| formula | symmetry | case | method | result |
|---|---|---|---|---|
| GeSn3O8 | C2/m | - | r2SCAN meta-GGA | hole mass (harmonic mean over directions) 1.452 m_e; shear modulus (Hill average) 107.1 GPa; Young's modulus (Hill average) 275.5 GPa; Poisson's ratio (Hill average) 0.286; longitudinal speed of sound in a polycrystal 7.256 km/s |
| B2 SiRu | - | at 3 GPa | optB88-vdW | density of states within about 0.2 eV of the Fermi level 0.147 states/eV per atom |
| K<sub>2</sub>O<sub>6</sub>IBr | Cm | - | MACE-MPA-0 (machine-learned potential) | energy of formation -1.00 eV/atom |
| RuRe | P3m1 | +1.5% biaxial strain in the (0001) plane | DFT (PBEsol) | strain normal to the (0001) plane -0.950 % |
| RbO3Cl | P21/m | on the lattice of KO3Cl | DFT (PBEsol) | static permittivity 4.3 |
| AlAsO4 | I-4 | +0.8% biaxial strain in the (001) plane | DFT (PBEsol) | computed smallest direct gap 4.366 eV |
| Ge<sub>2</sub>Bi<sub>2</sub>SeTe<sub>4</sub> | Cm | - | MACE-MPA-0 (machine-learned potential) | lowest optical phonon at the zone centre (negative if imaginary) -107.1 cm⁻¹ |
| GaCoNb<sub>2</sub>S<sub>2</sub> | Pm | - | PET-OMat-S (machine-learned potential) | shear modulus (Hill average) 60.20 GPa; Young's modulus (Hill average) 157.4 GPa |